First-principles data

[r2SCAN meta-GGA] Hf4Pd2In5 in P2/m: Hf-5d N(E_F) per eV per Hf atom = 0.86, Pd-4d N(E_F) per eV per Pd atom = 0.24, In-5s N(E_F) per eV per In atom = 0.037, In-5p N(E_F) per eV per In atom = 0.20